DFT results

| formula | symmetry | case | method | surface energy [J/m²] |
|---|---|---|---|---|
| tetragonal NbNOF₆ | P4₂cm | (113) slab | r2SCAN+rVV10 | 0.21 |
| tetragonal TaMo₃ | P4/mmm | (113) slab | DFT-r2SCAN | 3.31 |
| MgCrCo2P2 | P21/m | (11-2) surface | DFT-r2SCAN | 1.40 |
| double perovskite Cs₂AgGaBr₆ | Fm3̄m | (210) slab | r2SCAN+rVV10 | 0.30 |
| tetragonal ZnGa₃Al₂As₆ | P4̄m2 | (001) slab | DFT-r2SCAN | 0.76 |
| tetragonal GeP | - | (301) slab | DFT-r2SCAN | 0.34 |
| cubic Y₂RhAg | Fm3̄m | (211) slab | DFT-PBEsol | 1.28 |
| trigonal LiZr₃Co₃SnBi₂ | P3m1 | (112̄0) slab, spin-restricted | r2SCAN+rVV10 | 1.84 |
| tetragonal FeAl₂Si | P4₂/mnm | (001) slab | DFT-r2SCAN | 1.61 |
| tetragonal Pd₅Zn₂ | I4/mmm | (001) slab | DFT (LDA) | 2.03 |
| rhombohedral ScInO | R3̄m | (0001) slab | DFT-r2SCAN | 0.72 |
| monoclinic Ag₅InSn | C2/c | (010) slab | DFT-r2SCAN | 0.86 |